DFT results

When Ti3Mg4N6 (R-3m, rhombohedral) is calculated with r²SCAN, the formation energy per atom is -1.43 eV/atom.
When ZnIr2Mg2 (I4/mmm, tetragonal) is calculated with r²SCAN, the formation energy per atom is -0.27 eV/atom.
When SrBaTeS (R3m, rhombohedral) is calculated with HSE06+D3, the formation energy per atom is -2.21 eV/atom.
We ran r2SCAN+rVV10 on Sn10HgAs30 (R-3m, rhombohedral) and found that its formation energy per atom is -0.02 eV/atom.